Within LAK, Ge18SnC5 (P31m, No. 157) (remark: doubtful: it includes the strain energy of another functional's geometry) is found to have an enthalpy of mixing ΔH_mix from the P3m1 end members Ge3Sn and Ge3C of 37.13 meV/atom.